DFT results

Q: What does HSE06 on r2SCAN geometries give for an O atom (bonded to 1 Ga and 3 Zn; 2.74 Å from the defect) at an O vacancy holding one H (charge +1; as H on metal; the missing O was bonded to 1 In and 2 Zn; nearest metals Zn at 1.8 Å, In at 2.0 Å, Zn at 2.8 Å, Zn at 2.9 Å and Zn at 3.0 Å) in amorphous multicomponent oxide with In, Ga and Zn cations in a mole ratio of 1:1:2 (remark: such values missed their lab check; a learned potential made the glass)?
A: The nuclear quadrupole coupling constant C_Q of ¹⁷O is 2.98 MHz.

Task: estimate the LAK on r2SCAN geometries result for an O atom (bonded to 1 In and 2 Ga at 1.87 to 2.14 Å) in amorphous InGaZnO4 of low density (4.75 g/cm³) (defect-free, quenched sample 3) (remark: such values missed their lab check; a learned potential made the glass).
Answer: nuclear quadrupole coupling constant C_Q of ¹⁷O 5.68 MHz

Task: estimate the r2SCAN result for an O atom (bonded to 4 In; 3.78 Å from the defect) at an O vacancy (charge +2; the missing O was bonded to 1 In and 2 Ga; nearest metals Ga at 2.3 Å, In at 2.5 Å, Ga at 2.6 Å, In at 3.1 Å and In at 3.6 Å) in amorphous In-Ga-Zn oxide (In:Ga:Zn = 2:1:1) (remark: such values missed their lab check; a learned potential made the glass).
Answer: nuclear quadrupole coupling constant C_Q of ¹⁷O 2.69 MHz and quadrupolar asymmetry parameter η_Q 0.32

Q: What does LAK on r2SCAN geometries give for an O atom (bonded to 3 In and 1 Ga; 3.14 Å from the defect) at an O vacancy (charge +2; the missing O was bonded to 2 In and 1 Ga; nearest metals In at 2.2 Å, In at 2.2 Å, Ga at 2.3 Å, Ga at 3.5 Å and Ga at 3.5 Å) in amorphous indium gallium oxide with an atomic In:Ga ratio of 1:1 (remark: such values missed their lab check; a learned potential made the glass)?
A: The nuclear quadrupole coupling constant C_Q of ¹⁷O is 3.13 MHz.

Q: What does LAK on r2SCAN geometries give for an O atom (bonded to 4 In at 2.11 to 2.34 Å) in amorphous indium gallium oxide with an atomic In:Ga ratio of 3:1 (non-defective cell, melt-quench realization 3) (remark: such values missed their lab check; a learned potential made the glass)?
A: The nuclear quadrupole coupling constant C_Q of ¹⁷O is 1.35 MHz.

Q: What does r2SCAN give for an O atom (bonded to 1 In and 2 Ga at 1.87 to 2.09 Å) in amorphous In-Ga-Zn oxide (In:Ga:Zn = 1:2:1) (defect-free, quenched sample 3) (remark: such values missed their lab check; a learned potential made the glass)?
A: The nuclear quadrupole coupling constant C_Q of ¹⁷O is 4.97 MHz and the quadrupolar asymmetry parameter η_Q is 0.38.

Q: What does r2SCAN give for an O atom (bonded to 1 In, 1 Ga and 2 Zn; 3.00 Å from the defect) at an O vacancy holding two H (charge +2; as one H on metal and a hydroxyl; the missing O was bonded to 1 Ga and 2 Zn; nearest metals Ga at 1.8 Å, Zn at 1.9 Å, Zn at 2.9 Å, Ga at 3.3 Å and Zn at 3.4 Å) in amorphous multicomponent oxide with In, Ga and Zn cations in a mole ratio of 1:1:4 (remark: such values missed their lab check; a learned potential made the glass)?
A: The nuclear quadrupole coupling constant C_Q of ¹⁷O is 3.95 MHz and the quadrupolar asymmetry parameter η_Q is 0.32.

Task: estimate the r2SCAN result for an O atom (bonded to 2 Ga and 1 Zn at 1.84 to 2.00 Å) in amorphous multicomponent oxide with In, Ga and Zn cations in a mole ratio of 2:2:1 (non-defective cell, melt-quench realization 3) (remark: such values missed their lab check; a learned potential made the glass).
Answer: nuclear quadrupole coupling constant C_Q of ¹⁷O 4.17 MHz and quadrupolar asymmetry parameter η_Q 0.42